DFT results

Formula; Symmetry; Theory; Result
PtMg2; #140; DFT (r2SCAN); "density 7.21 g/cm³; energy above competing phases -18 meV/atom; cohesive energy 3.77 eV/atom; states at Fermi level 0.23 per eV per atom"
Li3SiBO5; Pna21; DFT (r2SCAN); calculated band gap 6.96 eV
1.55 µm layer of doped (1 × 10¹⁵/cm³) AlGaAs2; -; DFT (PBEsol); energy above the binaries 4.4 meV per atom
Cu5BaS4; #44; DFT (r2SCAN); net moment 0.00 μB/atom